First-principles data

[r2SCAN+D3(BJ)] zirconium(II) fluoride (space group R3m, #160): highest Γ-point phonon frequency of the simulation cell = 466.7 cm^-1
[DFT-LDA] chalcopyrite magnesium silicon nitride: ΔEf = -1.44 eV per atom